rev-vdW-DF2 run on Nb/NbSi2(10-12) adlayer system with atomic Nb on the Si termination, A = 1.53 nm² (remark: not checked against measurements) finished: ΔE_f per adsorbate at 0.7 nm^-2 vs. Nb(s), mean = 0.34 eV
RPBE//rev-vdW-DF2 run on layer of adsorbed SiH on Si-terminated C49 TiSi2(021) (lattice parameters a < c < b), A = 1.36 nm² (remark: not checked against measurements) finished: E_f per adsorbate at 11.8 nm⁻² (average, referenced to SiH4(g) and H2(g)) = 0.05 eV, E_f per adsorbate at 12.5 nm⁻² (average, referenced to SiH4(g) and H2(g)) = 0.09 eV
r2SCAN+rVV10//rev-vdW-DF2 run on O/Mo3Si(110) adlayer system with atomic O on the Si termination, A = 1.35 nm² (remark: not checked against measurements; the surface itself rearranges; may be far too high, as forms that rebuild the surface were set aside) finished: integral formation energy per adsorbate at 17.0 nm⁻², referred to gaseous O2 = -3.19 eV
optB88-vdW//rev-vdW-DF2 run on OH adlayer on the Si-terminated TaSi2 (10-12) facet, A = 1.53 nm² (remark: not checked against measurements; the surface itself rearranges; may be far too high, as forms that rebuild the surface were set aside) finished: E_f per adsorbate at 13.8 nm⁻² (average, referenced to H2O(g) and H2(g)) = -1.12 eV, E_f per adsorbate at 17.7 nm⁻² (average, referenced to H2O(g) and H2(g)) = -1.01 eV
RPBE//rev-vdW-DF2 run on atomic N adlayer on Al/Ni-terminated NiAl(110), A = 0.94 nm² (remark: not checked against measurements; the surface itself rearranges; at best metastable in rev-vdW-DF2) finished: integral formation energy per adsorbate at 12.8 nm⁻², referred to gaseous N2 = 0.51 eV, integral formation energy per adsorbate at 13.8 nm⁻², referred to gaseous N2 = 0.60 eV
RPBE//rev-vdW-DF2 run on SiF adlayer on the Si-terminated CoSi2 (111) facet, A = 1.12 nm² (remark: not checked against measurements) finished: Ē_f per adsorbate (θ = 11.7 nm⁻², zero of energy: HF(g), SiH4(g), H2(g)) = -0.83 eV
r2SCAN+rVV10//rev-vdW-DF2 run on Ti/Al3Ti(110) adlayer system with atomic Ti on the Al termination, A = 1.4 nm² (remark: not checked against measurements) finished: ΔE_f per adsorbate at 0.7 nm^-2 vs. Ti(s), mean = 0.58 eV
rev-vdW-DF2 run on atomic nitrogen adsorbed as a layer on Rh(211), A = 1.07 nm² (remark: the surface itself rearranges; may be far too high, as forms that rebuild the surface were set aside) finished: integral formation energy per adsorbate at 15.0 nm⁻², referred to gaseous N2 = 0.47 eV
optB88-vdW//rev-vdW-DF2 run on adlayer of atomic N on Al-terminated D023-ZrAl3(110), A = 1.47 nm² (remark: not checked against measurements; the surface itself rearranges; may be far too high, as forms that rebuild the surface were set aside) finished: integral formation energy per adsorbate at 8.2 nm⁻², referred to gaseous N2 = -1.45 eV, integral formation energy per adsorbate at 10.2 nm⁻², referred to gaseous N2 = -1.42 eV
optB88-vdW//rev-vdW-DF2 run on adsorbed SiCl on the Ni/Si-terminated (111) surface of NiSi, A = 1.16 nm² (remark: not checked against measurements; the surface itself rearranges; at best metastable in rev-vdW-DF2) finished: Ē_f per adsorbate (θ = 11.2 nm⁻², zero of energy: SiH4(g), HCl(g), H2(g)) = -0.69 eV
rev-vdW-DF2 run on an adlayer of C2H5 on Ni(111), 0.85 nm² cell (remark: not checked against measurements) finished: E_f per adsorbate at 8.3 nm⁻² (average, referenced to CH4(g) and H2(g)) = 1.57 eV
RPBE//rev-vdW-DF2 run on scandium adatom layer on the Al3Sc(111) surface exposing both aluminum and scandium, A = 1.16 nm² (remark: not checked against measurements; at best metastable in rev-vdW-DF2; lies above a mixture of thinner and denser layers in rev-vdW-DF2; the program warned about an electronic state) finished: ΔE_f per adsorbate at 12.1 nm^-2 vs. Sc(s), mean = 0.23 eV